Simulation summary

GGA-PBE gives Sc2InN3 in Immm an a-axis lattice constant of 3.251 angstrom, a lattice constant b of 4.584 angstrom, a c-axis lattice parameter of 9.680 angstrom, a calculated density of 5.681 g/cm3, an average nearest-neighbor distance of 2.245 angstrom and a minimum nearest-neighbour distance of 2.221 angstrom.
GGA-PBE gives D03 FeCo3 a calculated density of 8.593 g/cm3, an average nearest-neighbor distance of 2.444 angstrom, an a-axis lattice constant of 5.644 angstrom, a mean Fe–neighbor distance (8 nearest neighbors) of 2.444 angstrom and a mean Co–neighbor distance (8 nearest neighbors) of 2.444 angstrom.